DFT results

HSE06 hybrid DFT predicts that a Ga atom (bonded to 5 O at 1.88 to 2.12 Å; 5.9 Å into the amorphous InGaZn4O7 from the interface) in a stack of amorphous Al$_{2}$O$_{3}$/amorphous InGaZn$_{4}$O$_{7}$ heterostructure (remark: one small model of the interface) has a q$_{IAO}$(Ga) in the ground state of 1.01 e.

HSE06 hybrid DFT predicts that a Ga atom (bonded to 4 O at 1.79 to 1.88 Å; 1.1 Å into the amorphous InGaZnO4 from the interface) in a stack of amorphous HfO2 on amorphous InGaZnO4 (remark: one small model of the interface) has a q$_{IAO}$(Ga) in the ground state of 1.02 e.

HSE06 hybrid DFT predicts that a Ga atom (bonded to 4 P at 2.36 Å; 2.7 Å into the GaP from the interface) in a stack of heteroepitaxial GaP on Si(001) constrained to the substrate's in-plane lattice constant (remark: one small model of the interface) has a q$_{IAO}$(Ga) in the ground state of 0.12 e.

HSE06 hybrid DFT gives a Ga atom (bonded to 1 H at 1.53 Å and 3 N at 1.96 to 1.99 Å; 0.7 Å into the GaN from the interface at the Ga face (0001) of GaN) in a stack of SiO$_{2}$ on polar GaN surfaces (remark: one small model of the interface) a q$_{IAO}$(Ga) in the ground state of 0.66 e.